crystal  symmetry  case  functional  remark  result  experiment
monoclinic NiCo2Fe2  C2/m  (001) surface plane, film thickness 16.4 Å  PET-OMat-S (machine-learned potential)  -  surface energy 2.6 J/m²  -
tetragonal ordered Zr0.5Hf0.5O2  P-4m2  neutral hafnium-on-zirconium antisite, in-plane strain: +1% biaxial, plane: (001), cell size: 24 atoms, μ_i = μ_i(pure element)  PBEsol  doubtful  formation energy -0.3 eV  -
monoclinic PbSi5  C2/m  (110) surface plane, film thickness 7.8 Å  PET-OMat-S (machine-learned potential)  -  surface energy 0.9 J/m²  -
trigonal Si3Ge2Sn  P3m1  -  PET-OMat-S (machine-learned potential)  -  volume 24 Å³ per atom  -
hcp Cu  -  (0001) surface plane, film thickness 10.6 Å  rSCAN  -  density of states within about 0.2 eV of the Fermi level 0.332 states/eV per atom  -
orthorhombic Sn2KSiP3  Pmc21  -  PBE  -  mean electron effective mass 0.46 electron masses  -
rhombohedral ordered Cs0.5Rb0.5H  R-3m  (11-20) surface plane, film thickness 6.4 Å  PBE+D4  doubtful: it includes the strain energy of another functional's geometry  surface energy 0.3 J/m²  -
trigonal GaSc2N3  P-3m1  silicon atom occupying a gallium lattice site, 1 of 4 replaced  PBE+D2  doubtful: it includes the strain energy of another functional's geometry  substitution energy -0.3 eV  -
orthorhombic MoWTa  Amm2  (010) surface plane, film thickness 6.8 Å  PBEsol  -  work function 4.9 eV  -
orthorhombic Hg2K  Imma  (100) surface plane, film thickness 10.2 Å  r2SCAN  -  mean distance to the nearest neighbour 3.234 Å; distance between the film's outermost nuclei 7.962 Å; shortest distance between two atoms 3.066 Å  -
CoFe  -  (001) film, about 8 Å thick ({110} on the underlying cubic axes)  PBEsol  -  net magnetic moment 2.2 μB per atom  -
monoclinic PtPdGeSi  Pm  -  LAK  doubtful: it includes the strain energy of another functional's geometry  formation energy -0.4 eV per atom  -
In4SbAsP2  P-42m  -  PET-OMat-S (machine-learned potential)  -  formation energy -0.2 eV per atom  -
D024 HfPd3  P63/mmc  -  r2SCAN  -  density 13.10 g/cm³; mean distance to the nearest neighbour 2.795 Å; lattice constant a 5.622 Å; lattice constant c 9.220 Å; mean distance from Hf to its 12 nearest neighbours 2.819 Å  a = 5.606, c = 9.211 Å (TiNi3 type)
orthorhombic Zr2CSi  Pmc21  -  r²SCAN+D3(BJ)  doubtful: it includes the strain energy of another functional's geometry  formation energy -0.6 eV per atom  -
GeTiN2O  P21  -  SevenNet-0 (machine-learned potential)  -  bulk modulus 80 GPa  -